formula & case & functional & remark & ΣI_IR of their stretches (before the step, E ∥ surface normal) [km/mol] \\
\hline
otherwise H-covered Si(001)-2×1 & cell's unreacted Si-H bonds (14, held in place) around the step GeH3* → GeH* + H2(g) (at the two atoms of one dimer (Ge-GeH3 and Ge-H)), 2.4 nm² cell & PBEsol Born charges & not checked against measurements; rough, from few k-points & 164 \\